Q: What does transition-state theory on HSE06-D3(BJ)//r2SCAN+rVV10 give for the reaction Ru(tmm)(CO)3 → Ru(tmm)(CO)2* + CO (Ru(tmm)(CO)3 = tricarbonyl(trimethylenemethane)ruthenium) at a full inhibitor layer of acetic acid (bound by AcOH + OH* → C2H3O2* + H2O; 0.7 per nm²) on methylated amorphous SiO$_2$ with 2.8 × 10¹⁴ Si-CH$_3$/cm² and 1.4 × 10¹⁴ OH/cm² (SiOCH model) (cell footprint 1.45 nm², gas pressure set to 10 Pa) (remark: not checked against measurements; one patch of a glass that a learned potential made; the slab may have a lower form; with estimated vibrations)?
A: The E$_a$ for desorption of the gaseous product (Arrhenius, 250 °C) is 0.14 eV and the decadic logarithm of the rate constant for release of the gaseous product from the surface in s⁻¹ at 250 °C is 12.7.